Calculated properties

Q: What does HSE06 give for potassium iron disulfide (KFeS₂) (C2/c, monoclinic)?
A: The calculated band gap Eg is 2.43 eV.
Experimentally, KFeS2 (C2/c) has a band gap of 0.35 eV.